Simulation summary

Mg3BeN2O (P4/mmm, tetragonal) was studied in PBEsol, where its shear modulus (Hill average) equals 72.13 GPa, its Young's modulus (Hill average) equals 182.7 GPa, its elastic constant C11 equals 284.5 GPa, its elastic constant C12 equals 26.43 GPa and its elastic constant C13 equals 59.66 GPa. Within PET-OMat-S (machine-learned potential), Ru5Ir (Amm2, orthorhombic) is found to have a shear modulus (Hill average) of 177.8 GPa, a Young's modulus (Hill average) of 447.4 GPa, a Poisson's ratio (Hill average) of 0.258, a longitudinal speed of sound in a polycrystal of 6.261 km/s, a transverse speed of sound in a polycrystal of 3.575 km/s and an elastic Debye temperature of 492.2 K.